DFT results

LDA gives tetragonal Ni2ZrGe2 (#129) (remark: doubtful: it includes the strain energy of another functional's geometry) an E_f of -0.6 eV atom⁻¹.
HSE gives a (010)-oriented surface of orthorhombic rubidium metavanadate (#57) (17.0 Å thin film) an ionisation energy of 7.3 eV.
SevenNet-0 (machine-learned potential) gives the (100) surface of LaPdZnGa2 (I-4m2) (6.5 Å film) a specific surface energy of 0.9 J m-2.
HSE12 predicts that a (11-20)-oriented surface of rhombohedral ordered Cd0.75Zn0.25S0.25Te0.75 (#160) (8.8 Å thin film) has a calculated energy band gap of 2.5 eV.
PET-MAD-S 1.6 (machine-learned potential) predicts that trigonal Ti3VAl2C2 (#164) has a bulk modulus of 137 GPa.
GGA-PBEsol predicts that a neutral Ag vacancy defect (site 4 of 7) in orthorhombic AuAg12Sn3 (#38) (relative to the pure elements, supercell of 32 atoms) has a formation energy of 0.6 eV.
HISS gives the (100) surface of TaPt2Pd (Pmmn) (13.6 Å film) a near-Fermi-level density of states (DOS, window half-width ≈ 0.2 eV) of 0.255 states/eV per atom.
rVV10 predicts that a 2D sheet of monoclinic Ti2Sn3S6Se4 (#12) (2-layer slab) has a work function of 6.1 eV.
GGA-PBEsol gives a (10-10)-oriented surface of hexagonal TaMnGe (#189) (11.1 Å thin film) a near-Fermi-level density of states (DOS, window half-width ≈ 0.2 eV) of 0.746 states/eV per atom, a spin polarisation near the Fermi level of -5.41 % and a largest on-site spin moment of 2.656 μB.
r2SCAN+D3(BJ) gives a (100)-oriented surface of monoclinic Y2Cu2O5 (#12) (11.5 Å thin film) a specific surface energy of 1.0 J m-2.
r²SCAN gives a (110)-oriented surface of orthorhombic La2CoPtGe4 (#38) (6.1 Å thin film) a near-Fermi-level density of states (DOS, window half-width ≈ 0.2 eV) of 0.500 states/eV per atom.
r²SCAN gives neutral interstitial Ti in rhombohedral Ti3InS6 (#148) (40-atom supercell) a near-Fermi-level density of states (DOS, window half-width ≈ 0.4 eV) of 0.458 states/eV per atom.